Calculated properties

PET-OMAD-S (machine-learned potential) predicts that the (0001) surface of Pd3AuSn2Sb6 [R-3] (11.3 Å film) has a surface energy per unit area of 0.70 J/m².